Calculated properties

We ran r2SCAN on intermetallic Y2Ni6AlTl3 (space group C2/m, No. 12) (ε_biax = +2% in the (100) plane) and found that its d_max from Tl to its first coordination shell is 2.916 Å and its relative change in the (100) interplanar spacing is -2.443 %.